## otherwise H-passivated (110) surface of Si, those unreacted Si-H bonds that were held in place (9 per cell) around the step Si2H6(g) → SiH3* + SiH3* (at two bonded surface atoms (bare Si and bare Ge)), lateral cell size 1.3 nm²
finite-field PBEsol results
remark: not checked against measurements; the product may have lower forms; each bond is taken as a local mode
total IR intensity of their stretching modes after the reaction step (electric field normal to the surface): 47 km/mol